First-principles data

With RPA+rSE@PBEsol//r2SCAN+rVV10, we obtain for ZnEt2 adsorbed on bare Ge(100), with buckled dimers (p(2×2)) (molecular adsorption, coverage 0.78 nm⁻²) (remark: not checked against measurements; at best metastable, as a reacted form is lower in r2SCAN+rVV10) an adsorption energy (negative if bound) of -0.92 eV. With RPBE//rev-vdW-DF2, we obtain for cyclic C(CH₂)CHCHCHCH adsorbed on the Ru(0001) surface (remark: the same calculation in rev-vdW-DF2 missed its lab check) an adsorption energy E_ads (negative = bound) of -2.05 eV and an energy of formation from CH₄(g) and H₂(g) of 6.39 eV. With r2SCAN+rVV10, we obtain for MeCHO adsorbed on α-cristobalite SiO2(101) with 4.9 single silanols per nm² (coverage 0.61 per nm², intact) (remark: this method missed its lab check; at best metastable, as a reacted form is lower in r2SCAN+rVV10) an adsorption energy (negative if bound) of -0.74 eV. With RPBE//rev-vdW-DF2, we obtain for the SiH₃N(CH₃)₂ adsorbate on (021)-oriented C49 TiSi₂ terminated by its Si plane (lattice constants a < c < b) (remark: the same calculation in rev-vdW-DF2 missed its lab check; the surface itself rearranges) an adsorption energy E_ads (negative = bound) of -0.02 eV and an E_f (vs. CH₄(g), NH₃(g), SiH₄(g), H₂(g)) of 2.11 eV. With ωB97M-V//r2SCAN+rVV10, we obtain for EtOH adsorbed on bare InP(110) (coverage 0.68 per nm², intact) (remark: the same calculation in r2SCAN+rVV10 missed its lab check) an adsorption energy (negative if bound) of -1.09 eV. With RPBE//rev-vdW-DF2, we obtain for the BH₂OH adsorbate on Mo(111) (remark: the same calculation in rev-vdW-DF2 missed its lab check) an adsorption energy E_ads (negative = bound) of -1.16 eV and a formation energy referenced to gas-phase BH₃, H₂O and H₂ of -2.46 eV. Calculations on SiHMe3 adsorbed on β-Si3N4(0001) with 6.0 OH and 6.0 NH per nm² (molecular adsorption, coverage 0.67 nm⁻²) with RPBE-D3//r2SCAN+rVV10 (remark: not checked against measurements; the surface is metastable, as it has a lower form) yield an adsorption energy (negative if bound) of -0.56 eV. With rev-vdW-DF2, we obtain for W(NtBu)2(NMe2)2 adsorbed on bare Cu(111) (molecular adsorption, coverage 0.67 nm⁻²) (remark: the same calculation in r2SCAN+rVV10 missed its lab check) an adsorption energy (negative if bound) of -1.20 eV. Calculations on CH₃CHCH₂ adspecies on the Si termination of Mo₃Si(110) with RPBE//rev-vdW-DF2 (remark: the same calculation in rev-vdW-DF2 missed its lab check) yield an adsorption energy E_ads (negative = bound) of 0.07 eV and an energy of formation from CH₄(g) and H₂(g) of 3.11 eV. With rev-vdW-DF2, we obtain for RhH(CO)4 adsorbed on Rh(111) (remark: this method missed its lab check; a bond is so stretched that an adsorbate may be little more than its pieces; some starts fell apart, so it may be short-lived) an adsorption energy E_ads (negative = bound) of -3.74 eV and an E_f (vs. Rh(s), CH₄(g), H₂O(g), H₂(g)) of 4.98 eV. Calculations on Ga(NMe2)3 adsorbed on bare β-Ga2O3(010) (molecular adsorption, coverage 0.73 nm⁻²) with r2SCAN+rVV10 (remark: not checked against measurements; counts from the monomer, though the vapour can be largely dimers; the surface is metastable, as it has a lower form; at best metastable, as a reacted form is lower in r2SCAN+rVV10) yield an adsorption energy (negative if bound) of -5.08 eV. Calculations on Si(100)-(2×1) with one F on each dimer atom and adsorbed AsH₃ (molecular adsorption, coverage 0.85 nm⁻²) with rev-vdW-DF2//r2SCAN+rVV10 (remark: not checked against measurements) yield an adsorption energy (negative if bound) of -0.21 eV. Calculations on HfCp(NMe2)3 adsorbed on bare α-MoO3(010) (coverage 0.77 per nm², intact) with rev-vdW-DF2//r2SCAN+rVV10 (remark: not checked against measurements; the gap nearly closes, so it's sensitive to the cell and method) yield an adsorption energy (negative if bound) of -1.17 eV. With r2SCAN+rVV10//rev-vdW-DF2, we obtain for C₂H₂ adsorbed on Ir(111) with an B precoverage of 23.3 nm⁻² (simulation cell of 1.03 nm² in the surface plane) (remark: the same calculation in rev-vdW-DF2 missed its lab check on clean surfaces; the surface itself rearranges; the layer rearranges into a higher form than its reference, and a lower one may exist; the search may have missed a lower arrangement of the layer) an adsorption energy E_ads (negative = bound) of -4.41 eV and an E_ads − E_ads(clean surface), positive if weaker of -1.03 eV. Calculations on NbCl₅(ads) on surface-fluorinated monoclinic-phase HfO₂(1̄11) with 18.3 F per 100 Å² (molecular adsorption, coverage 0.76 nm⁻²) with r2SCAN+rVV10 (remark: not checked against measurements; partly dissociated, with a bond stretched by over 18%; the surface is metastable, as it has a lower form; a bond of the surface opens) yield an adsorption energy (negative if bound) of -1.16 eV. With r2SCAN+rVV10//rev-vdW-DF2, we obtain for CH2NH adsorbed on Si-terminated MnP-type RhSi(011) (axes b < a < c) (remark: the same calculation in rev-vdW-DF2 missed its lab check) an adsorption energy E_ads (negative = bound) of -1.69 eV and a formation energy referenced to gas-phase CH₄, NH₃ and H₂ of 1.00 eV. With rev-vdW-DF2//r2SCAN+rVV10, we obtain for NH adsorbed on bare α-Al2O3(0001) (coverage 0.73 per nm², intact) (remark: not checked against measurements) an adsorption energy (negative if bound) of -1.91 eV. Calculations on the (CH₃)₃CNH₂ adsorbate on the N/Ti-terminated TiN(100) facet with RPBE//rev-vdW-DF2 (remark: the same calculation in rev-vdW-DF2 missed its lab check) yield an adsorption energy E_ads (negative = bound) of -0.10 eV and a formation energy referenced to gas-phase CH₄, NH₃ and H₂ of 3.23 eV. Calculations on surface-bound SiH₄ on (101̄1)-oriented hexagonal MoSi₂ with silicon termination with RPBE//rev-vdW-DF2 (remark: the same calculation in rev-vdW-DF2 missed its lab check) yield an adsorption energy E_ads (negative = bound) of 0.11 eV. With RPA@PBEsol//r2SCAN+rVV10, we obtain for a substrate-free MoS₂ monolayer with sulfur vacancies on 1/16 of its top-face S sites and adsorbed H₂S (molecular adsorption, coverage 0.72 nm⁻²) (remark: not checked against measurements) an adsorption energy (negative if bound) of -0.03 eV. Calculations on H adatom on a bare Nb(110) slab (adsorbate loading of 0.81 per nm²) with rev-vdW-DF2 (remark: the same calculation in r2SCAN+rVV10 missed its lab check) yield an adsorption energy (negative if bound) of -3.32 eV and a binding energy relative to ½ H₂ (negative = more stable than ½ H₂) of -0.89 eV. With r2SCAN+rVV10//rev-vdW-DF2, we obtain for the CH₃OH adsorbate on Co(0001) (remark: the same calculation in rev-vdW-DF2 missed its lab check) an adsorption energy E_ads (negative = bound) of -0.70 eV and a formation energy referenced to gas-phase CH₄, H₂O and H₂ of 0.58 eV. With HSE06-D3//r2SCAN+rVV10, we obtain for RuO₄(ads) on surface-fluorinated monoclinic-phase ZrO₂(1̄11) with 18.0 F per 100 Å² (molecular adsorption, coverage 0.75 nm⁻²) (remark: not checked against measurements; the surface is metastable, as it has a lower form) an adsorption energy (negative if bound) of -0.70 eV. Calculations on CH4 adsorbed on bare Ta(110) (coverage 0.81 per nm², intact) with vdW-DF2 (remark: the same calculation in r2SCAN+rVV10 missed its lab check) yield an adsorption energy (negative if bound) of -0.11 eV. Calculations on H2O adsorbed on diamond(100)-(2×1), with one H on each dimer atom (coverage 0.99 per nm², intact) with rev-vdW-DF2//r2SCAN+rVV10 (remark: not checked against measurements) yield an adsorption energy (negative if bound) of -0.11 eV. With RPBE-D3//r2SCAN+rVV10, we obtain for HfCl₄ on a suspended single layer of WSe₂ (molecular adsorption, coverage 0.66 nm⁻²) (remark: not checked against measurements) an adsorption energy (negative if bound) of -0.54 eV. With RPBE//rev-vdW-DF2, we obtain for CH3CCC(CH3)O adsorbed on Co/Si-terminated CoSi2(110) (remark: the same calculation in rev-vdW-DF2 missed its lab check) an adsorption energy E_ads (negative = bound) of -1.78 eV and a formation energy referenced to gas-phase CH₄, H₂O and H₂ of 6.10 eV. Calculations on HI adsorbed on Si-terminated TaSi2(10-12) precovered with 6.5 I per nm² (1.53 nm² cell) with RPBE//rev-vdW-DF2 (remark: the same calculation in rev-vdW-DF2 missed its lab check on clean surfaces; the surface itself rearranges; an adsorbed state may be short-lived; the search may have missed a lower arrangement of the layer) yield an adsorption energy E_ads (negative = bound) of 0.07 eV and an E_ads − E_ads(clean surface), positive if weaker of 0.03 eV. Calculations on SiCl₄ on 4H-polytype SiC(0001̄) whose top C atoms each carry one H (molecular adsorption, coverage 1.02 nm⁻²) with RPA+rSE@PBEsol//r2SCAN+rVV10 (remark: not checked against measurements) yield an adsorption energy (negative if bound) of -0.32 eV. With RPBE//rev-vdW-DF2, we obtain for the CH₂CNH adsorbate on the Hf/N-terminated HfN(100) facet (remark: the same calculation in rev-vdW-DF2 missed its lab check) an adsorption energy E_ads (negative = bound) of -1.78 eV and a formation energy referenced to gas-phase CH₄, NH₃ and H₂ of 2.64 eV. With vdW-DF2, we obtain for O adatom on a bare Au(111) slab (adsorbate loading of 0.86 per nm²) (remark: the same calculation in r2SCAN+rVV10 missed its lab check; the real surface's reconstruction is left out) an adsorption energy (negative if bound) of -3.15 eV and a binding energy relative to ½ O₂ (negative = more stable than ½ O₂) of -0.45 eV. With HSE06-D3//r2SCAN+rVV10, we obtain for atomic Cl adsorbed on AlN(0001), with three F for every four top Al atoms (adsorbate loading of 1.00 per nm²) (remark: not checked against measurements; the slab has an unscreened polarization field; a bond of the surface opens) an adsorption energy (negative if bound) of -1.47 eV and a binding energy relative to ½ Cl₂ (negative = more stable than ½ Cl₂) of -0.15 eV.